When NH4PdCl3 in P-4m2 is calculated with DFT-r2SCAN, the effective mass of holes in the a–b plane is 0.44 mₑ and the hole effective mass along [001] is 0.15 mₑ.